PBEsol predicts that TaNbO5 (P21/m) (-1.2% uniaxial strain along [010]) has a volume of 14 A^3/atom.